DFT results

Pt4NiAg in P4/mmm, ferromagnetic | LAK | density of electronic states g(E) within roughly 0.4 eV on either side of the Fermi level: 0.752 states/eV per atom | spin polarization around the Fermi energy: -23.03 % | maximum atom-resolved spin moment: 1.152 Bohr magnetons
PdPtSi2 in Pmc21 | TM | calculated energy gap: 0.00 eV
GdCoPb5 in P4/mmm, +2% (001) biaxial strain | r2SCAN | total magnetic moment per atom: 1.20 Bohr magnetons per atom
MnRuZnGa in F-43m, up-up-down-down magnetic structure | BEEF-vdW | total magnetic moment per atom: 0.00 Bohr magnetons per atom
niobium disulfide, 2D form, uniaxial strain of +1% in the sheet plane, transverse to the shortest primitive vector | PET-OMat-S (machine-learned potential) | energy difference ΔE with respect to the unstrained lattice: 0.854 meV/atom | in-plane uniaxial stress (+ tensile, − compressive): 0.768 N/m
Pt7Sn in Fm-3m | PET-OMat-S (machine-learned potential) | Hill-averaged shear modulus GH: 30.62 GPa | Young's modulus (Voigt–Reuss–Hill average): 87.59 GPa | elastic stiffness coefficient c11: 229.6 GPa | elastic stiffness coefficient c12: 199.1 GPa | elastic stiffness coefficient c44: 48.75 GPa | isotropic Poisson ratio (VRH): 0.430
MnGa4 in Im-3m, +3% [110]/[001] shear strain | PBEsol+DMFT (remark: not the ground state) | max. long-lived d moment (PM state): 0.679 Bohr magnetons | largest instantaneous d-shell moment m_inst: 2.004 Bohr magnetons | mass enhancement factor: 1.707
Na2Li2TiS2O2 in C2/m, at 4 GPa | r2SCAN | distance from oxygen to the furthest atom in its first coordination sphere: 2.072 Å | ΔV/V: -5.951 %